formula  space group  system  method  remark  result
SbGa2NAs2  Imm2  -  hybrid DFT (HSE06)  -  theoretical VBM–CBM gap 0.00 eV
cesium hexafluorobromate(V) (CsBrF6)  #166  (11-20) in-plane biaxial strain of +0.75%  DFT (r2SCAN)  -  lowest Γ-point phonon frequency excluding acoustic modes (imaginary reported as negative) 37.62 cm-1
RhWTi2  #123  -  DFT-PBEsol  without LO-TO splitting  maximum zone-center phonon frequency (no LO-TO splitting) 320 cm-1
La6LuScO2  Fm-3m  -0.5% biaxial strain in the (001) plane  HISS+SOC  -  theoretical VBM–CBM gap 0.00 eV
MgLaSn2  P4/mmm  -  rev-vdW-DF2  -  theoretical VBM–CBM gap 0.00 eV
Ga5N2As2Sb  R3m  -  DFT-PBEsol  -  C44 33.24 GPa; ν_H 0.334; longitudinal wave speed c_L in a polycrystal 4.562 km/s; v_t (polycrystal) 2.278 km/s; elastic Debye temperature θ_D 286.0 K
Sc2Pt3Zn  P-3m1  -  SG4  -  formation energy from the elements -0.97 eV atom⁻¹
W2HgZn3O8  #1  uniaxial strain ε = -2.4% along [001]  r2SCAN+SOC  -  theoretical VBM–CBM gap 1.37 eV